First-principles data

IrPd3Ni4Si8 (Cm), neutral Pd vacancy (next to 2 Ni, 2 Pd and 6 Si), 32-atom supercell by r²SCAN -> density of electronic states g(E) within roughly 0.4 eV on either side of the Fermi level 0.282 states/eV per atom
full-Heusler Co2FeAl, Ru substituting for Co, doped with 12.5% ruthenium by GGA-PBEsol -> density of electronic states g(E) within roughly 0.4 eV on either side of the Fermi level 0.453 states/eV per atom, spin polarisation in the vicinity of the Fermi level -1.49 %, total magnetization of the cell 18.89 μ_B, maximum atom-resolved spin moment 2.763 μ_B